tetragonal W5Ge3 (I4/mcm) by DFT-PBE (remark: doubtful: the average over energy may be far from the value at the Fermi level itself, and can even change the other way) -> density of states N(E) averaged over approximately EF ± 0.4 eV 0.621 states/eV per atom